triclinic Ge4Se3S in P-1, O replacing Se (O_Se), ordered alloy, Wyckoff position 2i, coordinated by 3 Ge at an average distance of 2.56 Å by HSE06 => d_min(O–Ge), q = 0 1.98 Å, O displacement from the ideal lattice site, charge state 0 0.60 Å, d_min(O–Ge), q = -2 1.88 Å, O displacement from the ideal lattice site, charge state -2 0.84 Å